First-principles data

Compound	Space group	Case	Theory	Volume [Å³ per atom]
tetragonal KAgTa₂O₆	P4/mmm, no. 123	periodic 1/1 multilayer	MACE-MPA-0 (machine-learned potential)	13.0